Simulation summary

Li4Mg in C2/m (+3% biaxial strain in the (001) plane) was studied in rev-vdW-DF2, where its V/N equals 21.5 A^3/atom. the hafnium zirconium niobium nitride HfZr4NbN6 in Cm (ε_biax = +1.5% in the (001) plane) was studied in r2SCAN, where its longest Nb bond length in the first coordination shell equals 2.296 Å and its out-of-plane strain ε⊥ for the (001) orientation equals -0.906 %. AgAsBr4 in C2/m was studied in PBE+D3(BJ), where its volumetric mass density equals 4.960 g/cm^3, its ⟨dNN⟩ equals 2.696 Å, its lattice parameter a equals 12.48 Å, its cell parameter along the b axis equals 3.860 Å, its unit-cell edge length c equals 7.090 Å and its lattice angle β of the conventional cell equals 99.98 °. PdNi3Si4 in Pm (+2.4% uniaxial strain along [001]) was studied in r2SCAN, where its V/N equals 12.8 A^3/atom.